Calculated properties

r2SCAN+U predicts that Sr6NiRu2O12 (C2/m) has a bulk over shear modulus of 1.83, a longitudinal sound speed of 6.22 km/s, a transverse sound speed of 3.50 km/s, a mean sound speed of 3.89 km/s, a Debye temperature of 484 K and a minimum lattice thermal conductivity of 1.3 W/(m K).
r2SCAN+U+rVV10 gives Tl2MnF5·H2O (Cmcm) an electrons per atom (filled shells, O 2p) of 5.0, a band centre from the valence band top (filled shells, O 2p) of -4.13 eV, an electrons per atom (filled shells, H 1s) of 0.3, a band centre from the valence band top (filled shells, H 1s) of -7.22 eV, an electrons per atom (filled shells, F 2p) of 5.6 and a band centre from the valence band top (filled shells, F 2p) of -3.58 eV.
r2SCAN+rVV10 gives CaErInCl6 (P-31c) an energy of formation of -2.34 eV/atom.
r²SCAN predicts that SrMg7Ag5 (Imm2) has a volume of 21.1 Å³/atom.
r²SCAN predicts that Ag3InF7 (Cm) has a bulk over shear modulus of 4.48, a longitudinal sound speed of 3.69 km/s, a transverse sound speed of 1.53 km/s, a mean sound speed of 1.73 km/s, a Debye temperature of 212 K and a minimum lattice thermal conductivity of 0.64 W/(m K).
r2SCAN+rVV10 predicts that Li(NH3)I (Cmc21) has an elastic constant (C44) of 5.6 GPa, an elastic constant (C55) of 6.9 GPa and an elastic constant (C66) of 5.3 GPa.
r2SCAN+rVV10 gives Tl2SnS3 (C2/m) an elastic constant (C44) of 10.9 GPa, an elastic constant (C55) of 3.0 GPa, an elastic constant (C66) of 18.5 GPa, an elastic constant (C15) of -3.8 GPa, an elastic constant (C25) of -2.3 GPa and an elastic constant (C35) of -2.4 GPa.
r²SCAN predicts that Rb3Ag2O4 (Cmcm) has a net moment of 0.00 μB/atom.
r²SCAN predicts that Y2Au5Zn5 (Pmmm) has an energy of formation of -0.54 eV/atom.
r2SCAN+rVV10 predicts that Rb3VO2S2 (Fmm2) has a nearest neighbours (V–O) of 1.67 Å, a nearest neighbours (V–S) of 2.21 Å and a nearest neighbours (Rb–O) of 2.86 Å.
HSE gives Sr3YCo2O8 (Pm) a theoretical gap of one spin of 3.43 eV.
r²SCAN predicts that Ca2Pd3ZnAs4 (P-4m2) has a density of 6.62 g/cm³.
r2SCAN+rVV10 gives TlPdTe (C2/m) a states at Fermi level with spin-orbit coupling of 0.31 per eV per atom.
r²SCAN gives Na3NdY2S6 (C2/m) a volume of 23.3 Å³/atom.
r2SCAN shifted to the HSE06 gap predicts that Re3S4Br (P2_1/c) has a theoretical onset above band gap of 0.07 eV, an onset of direct absorption at 10 per μm of 3.00 eV, a direct absorption at 589 nm of 0.00 per μm and an efficiency of an ideal solar cell 0.5 μm thick by direct absorption of 11.0 %.
r²SCAN predicts that Ni6SnTe2 (I4mm) has an electrons per atom (filled shells, Te 5s) of 1.8, a band centre from the Fermi level (filled shells, Te 5s) of -12.60 eV, an electrons per atom (filled shells, Te 5p) of 4.3 and a band centre from the Fermi level (filled shells, Te 5p) of -4.64 eV.
r2SCAN+rVV10 gives Rb2SBr6 (Fm-3m) a bulk modulus of 18 GPa.
r2SCAN+rVV10 gives CsRbTlBi (Imm2) an electrons per atom (filled shells, Cs 5p) of 5.9, a band centre from the Fermi level (filled shells, Cs 5p) of -10.16 eV, an electrons per atom (filled shells, Rb 4p) of 6.0, a band centre from the Fermi level (filled shells, Rb 4p) of -13.10 eV, an electrons per atom (filled shells, Tl 6s) of 1.7 and a band centre from the Fermi level (filled shells, Tl 6s) of -6.26 eV.
r²SCAN predicts that Y6Ge2SbS3 (C2/m) has a quadrupole coupling size (Sb) of 32.8 MHz and a highest NQR line (Sb) of 9.25 MHz.
r²SCAN gives ruthenium-99 Mössbauer spectra of TiFeRuSn (F-43m) an isomer shift against Ru metal (Ru) of -0.38 mm/s, a quadrupole coupling (Ru) of 0.00 mm/s, a field gradient Vzz (Ru) of -0.011 ×10²¹ V/m² and a field gradient's asymmetry (Ru) of 0.00.
r²SCAN predicts that Ta2PtC (R-3m) has an energy of formation of -0.65 eV/atom.
r²SCAN gives K2Li2ZrS4 (C2/m) a nearest neighbours (Li–S) of 2.35 Å, a nearest neighbours (Zr–S) of 2.59 Å and a nearest neighbours (K–S) of 3.24 Å.
r2SCAN+rVV10 predicts that SrCaS2 (R-3m) has a bulk over shear modulus of 1.48, a longitudinal sound speed of 5.90 km/s, a transverse sound speed of 3.52 km/s, a mean sound speed of 3.89 km/s, a Debye temperature of 396 K and a minimum lattice thermal conductivity of 0.84 W/(m K).
r²SCAN gives Mg8PtAg2 (C2/m) a nearest neighbours (Mg–Pt) of 2.66 Å and a nearest neighbours (Mg–Ag) of 2.81 Å.